DFT results

Q: What does HSE06+D3 give for Li2H6S3O (No. 8) (remark: doubtful: the cell and its end members may not have kept one structure)?
A: The ΔH_mix relative to LiH3O2 (C2/m) and LiH3S2 (C2/m) is 61.32 meV atom⁻¹.

Q: What does rev-vdW-DF2 give for Li2H6SO3 (No. 38) (remark: doubtful: the cell and its end members may not have kept one structure)?
A: The ΔH_mix relative to LiH3O2 (C2/m) and LiH3S2 (C2/m) is 20.52 meV atom⁻¹.